Simulation summary

neighbouring pair of N_Te substitutions in the same Te sublayer of a free-standing 2H-MoTe₂ monolayer
functional: HSE06 hybrid DFT
remark: not checked against measurements
binding energy (positive if they attract) (between neutral defects): 0.17 eV